Within DFT-r2SCAN, O4 Sn1 Ti1 (Cmmm) (1 + 1 superlattice) is found to have a calculated Eg of 2.2 eV.